DFT results

With PBEsol, we obtain for diffusion of the Mn_Ni-V_Ni complex in MnP-type nickel monosilicide (path: the lowest for long-range travel) (remark: a rival form or path lies close; not checked against measurements) a migration volume (positive if pressure raises the barrier) of 3.4 Å^3, a biaxial strain sensitivity of the activation energy for migration, (001) plane, tension positive of -11 meV/% and a strain derivative of the migration barrier for uniaxial stress along [100] (tensile strain positive) of 41 meV/%. With LC-ωPBE-D3(BJ)/SMD//B3LYP-D4, we obtain for the aqueous cleavage of the Si-F bond of Si(SiH3)3-F (a cluster model of silicon after a halogen's etch) by water (helped by NH4⁺) (3 further explicit waters, etchant at 1 mol/L, direct path with no adduct) (remark: this method missed its lab check; the change with temperature is unreliable) a log10 of the Eyring rate constant per bond (s⁻¹) at 80 °C and 1 M etchant of -0.1. Calculations on the reaction TaCp(CO)* → Ta(Cp)* + CO* on Al-terminated Al3Ta(110) with rev-vdW-DF2 (remark: this method missed its lab check; a much lower path may exist; an earlier saddle may be higher) yield a forward barrier Ea,fwd, referenced to the adsorbed reactant of 1.67 eV. Calculations on Mo(CO)(PF3) → Mo(PF3) + CO (gas phase) with CCSD(T)//ωB97X-D3(BJ) (remark: not checked against measurements; some of this molecule's thresholds have a large triples correction; a ground state's spin is unsure) yield a dissociation energy at 0 K of 1.83 eV. Calculations on the etch step (*O)SiF3 + H2(g) → *OH + SiHF3(g) (H2 breaking the last Si-O back bond; once the site has reacted with 2 HF) on α-cristobalite SiO2(101) at a single-silanol coverage of 4.9 groups/nm² (1.63 nm² cell) with HSE06-D3(BJ)//r2SCAN+rVV10 with a ωB97M-V cluster correction (remark: not checked against measurements) yield an initial-state adsorption energy Ead (negative for binding) of -0.08 eV, an E_rxn (non-interacting products minus non-interacting reactants) of 1.20 eV, a ΔE (separated reactants → adsorbed products) of 0.94 eV and an E_des of the gaseous product of 0.25 eV. Calculations on [Ir(NO3)(H2O)5]²⁺(aq) (octahedral, singlet, ligand bound by 1 O; ligand, in any protonation state: nitrate) with B3LYP-D4/C-PCM with 12 explicit outer waters yield a mean Ir–O_ligand bond distance of 2.046 Å, an average Ir–O distance to the coordinated water molecules of 2.063 Å, a H-bond count with outer waters (solute as donor) of 9 and a hydrogen-bond number NHB (donor: outer waters, acceptor: solute) of 3. With transition-state theory on PBEsol with r2SCAN+rVV10's prefactor, we obtain for a homoepitaxial Cu adatom on Cu(100) under 1.5% biaxial tensile strain (remark: not checked against measurements; the prefactor is assumed, and may be tenfold off) a kex per path, adatom ↔ surface atom (T = 25 °C) of 0.64 s⁻¹, a kex per path, adatom ↔ surface atom (T = 100 °C) of 240 s⁻¹, a kex per path, adatom ↔ surface atom (T = 250 °C) of 200000 s⁻¹ and a kex per path, adatom ↔ surface atom (T = 400 °C) of 8.4e+06 s⁻¹. With RPBE on r2SCAN+rVV10 geometries, we obtain for single Ir atom on suspended 1H-MoS2 monolayer with a 21.8° 5-7 tilt grain boundary having S-S bonds (remark: the same calculation in r2SCAN+rVV10 missed its lab check) an E_bind at the most favourable binding site, free-atom reference, positive when bound of 6.42 eV and a relative energy of the deepest site (zero: adatom on pristine sheet) of -3.97 eV. Calculations on TiF4 adsorbed on bare Ge(100), with buckled dimers (p(2×2)) (coverage 0.78 per nm², intact) with r2SCAN+rVV10 yield a surface deformation energy of 0.29 eV, a distortion energy of the adsorbate, E_dist,ads of 1.44 eV, an interaction energy between the distorted adsorbate and distorted surface of -2.40 eV, a nonlocal dispersion contribution to the adsorption energy of -0.29 eV, a zero-point energy change upon adsorption (ΔZPE) of 0.00 eV and a harmonic wavenumber of the highest-frequency adsorbate mode of 788 cm^-1. With r2SCAN+rVV10, we obtain for the reaction O-H* + Ta(NtBu)(NEt2)3 → O-Ta(NtBu)(NEt2)2* + HNEt2 (first ligand exchange) on hydroxylated hexagonal La2O3(0001) at a coverage of 10.0 OH per nm² (1.20 nm² cell) (remark: crowded by its periodic images) a ΔZPE‡ (transition state minus adsorbed state) of -0.08 eV and a ΔE_ZPE of the TS with respect to the separated reactants of -0.07 eV. Calculations on a Si dangling bond (Si_2Ge≡Si•) near the interface between nitrided SiO2 and Si0.75Ge0.25(110) strained to the Si lattice (0.6 Å into the Si0.75Ge0.25 from interface 1, total charge 0, reaction: Si• + H2 → Si-H + H) with HSE06 (remark: one path at one site in one model; the released atom ends up bonded, not free; an end point may not be fully relaxed; more than one step, with one saddle converged; this method missed its lab check) yield a ΔE‡ (forward) of 0.97 eV. With LAK on r2SCAN geometries, we obtain for a Zn atom (bonded to 4 O; 3.84 Å from the defect) at an O vacancy holding one H (charge -1; as H on metal; the missing O was bonded to 2 Ga and 2 Zn; nearest metals Ga at 1.5 Å, Ga at 1.6 Å, Zn at 1.9 Å, Zn at 2.4 Å and Zn at 2.9 Å) in gallium zinc oxide (amorphous, 1 Ga per 1 Zn) (remark: such values missed their lab check; a learned potential made the glass; metals trap two of the electrons, and in HSE06 such forms are almost never as stable as charge +1) a nuclear quadrupole coupling constant C_Q of ⁶⁷Zn of -21.9 MHz. Calculations on V_O defect in amorphous InGaZnO4 generated with a cooling rate of 3 K/ps (168-atom sample no. 4, Fermi level at the conduction band minimum, against ½O2) with r²SCAN (remark: a learned potential made the glass; not checked against measurements) yield a site-minimum formation energy, charge +2 of 1.56 eV and a site-minimum formation energy, charge 0 of 2.92 eV. Calculations on the gas-phase reaction TaBr5 + N2H4 → Ta(NH2NH)Br4 + HBr with transition-state theory with Eckart tunneling on ωB97M-V//ωB97X-D3(BJ) (remark: this method missed its lab check on rates; overstated, as the saddle lies below the reactants) yield a log₁₀ reaction probability per collision (100 °C, high-pressure limit) of -2.8, a log₁₀ reaction probability per collision (200 °C, high-pressure limit) of -3.6, a log₁₀ reaction probability per collision (300 °C, high-pressure limit) of -4.0 and a log₁₀ reaction probability per collision (400 °C, high-pressure limit) of -4.4. Calculations on P/Ir(111) (single adatom) with r2SCAN+rVV10 yield a d_min(adatom–Ir) at the lowest-energy adsorption site of 2.30 Å, an elevation above the unadsorbed surface's outermost atom at the energetically lowest site of 1.74 Å, a Bader charge q in the most favorable site of 0.22 e, an absolute Hirshfeld spin moment of the adatom at its most stable site of 0.00 μ_B and a ΔE(hcp − fcc) of 0.006 eV. With PBEsol ΔSCF on r2SCAN geometries, we obtain for S on O's site next to interstitial Ga in β-Ga2O3 in C2/m (charge +1, on the Ga site with 6 O at 1.94 to 2.08 Å and the O site with 3 Ga at 1.84 to 1.94 Å, atom: S with 4 Ga at 2.25 to 2.31 Å and 3 O at 2.85 to 2.90 Å, part of the defect) (remark: such values missed their lab check, which had only other elements) a ΔEB(S 2p) relative to S_O (q = 0) of 0.69 eV. With a collision-limit estimate on PBE0-D3(BJ), we obtain for the gas-phase reaction SiCl3(NEt2) → SiCl2(NEt2) + Cl (remark: not checked against measurements) a log10 k∞ (s⁻¹), upper bound, 200 °C of -32.3, a log10 k∞ (s⁻¹), upper bound, 300 °C of -23.7 and a log10 k∞ (s⁻¹), upper bound, 400 °C of -17.6. Calculations on AlH2(acac)* on Ni(111) (acac: acetylacetonate) with RPBE//rev-vdW-DF2 (remark: the same calculation in rev-vdW-DF2 missed its lab check; a bond is so stretched that an adsorbate may be little more than its pieces; a pose with a barely broken bond is lower; some starts fell apart, so it may be short-lived) yield an adsorption energy, with more negative values meaning stronger binding of -0.12 eV and a formation energy relative to Al(s), CH4(g), H2O(g) and H2(g) of 5.06 eV. Calculations on BCl adsorbed on the Rh (111) facet with RPBE//rev-vdW-DF2 (remark: the same calculation in rev-vdW-DF2 missed its lab check) yield an E_f [BH3(g)/HCl(g)/H2(g) reference] of -2.32 eV. Calculations on a free-standing (101) film of 4 cation layers cut from polar orthorhombic (Pca21) Hf0.5Zr0.5O2 (polar axis c, Hf and Zr in alternate planes, with 3 H2O taken up on each face and 1 × (H⁺ taken off on the positive face and H⁺ added on the negative face) per 37 Å² cell) with one-shot HSE06 on r2SCAN+rVV10 orbitals and geometries (remark: not checked against measurements; sensitive to the arrangement of H; the k-mesh can miss a band edge) yield an ionization energy at the positive polar face of 7.65 eV, a VBM depth below the vacuum level of the negative polar face of 6.53 eV, a P+ surface electron affinity of 1.89 eV, an electron affinity (negative polarization face) of 0.77 eV and a calculated band gap Eg (counting any surface states) of 5.8 eV. With RPBE//rev-vdW-DF2, we obtain for dissociation of surface-bound cyclo[C(CH2CH3)(SiH2)CHCHCHCH] into cyclo[C(CH2CH3)(SiH)CHCHCHCH]* and H* on NiSi2(111) terminated by Si a forward barrier Ea,fwd, referenced to the adsorbed reactant of 0.35 eV. With ωB97M-V//ωB97X-D3(BJ), we obtain for GeO(OH) → GeO + OH (gas phase) (remark: not checked against measurements) a dissociation energy at 0 K of 1.61 eV. Calculations on Y3Rh2Si3 in Cmcm (r2SCAN structure, axes a < b < c) with LAK yield a ⟨vF⟩ of 3.01 ×10⁵ m/s. Calculations on the aqueous cleavage of the Si-H bond of Si-H on the dimer of a nine-atom cage cut from Si(100) and capped with H (a cluster model of silicon) by F⁻ (3 further explicit waters, etchant at 1 mol/L, associative path) with r2SCAN-D4/SMD//B3LYP-D4 (remark: this method missed its lab check) yield a Gibbs free energy of the product complex relative to the separated reactants at 25 °C of -11.0 kJ/mol.